LuIr₃Be₂ [P6/mmm]
functional: r2SCAN
shear modulus: 70 GPa
E: 187 GPa

K₄Ca₂Sb₂Te [I4/mmm]
functional: HSE06
calculated Eg^dir: 2.33 eV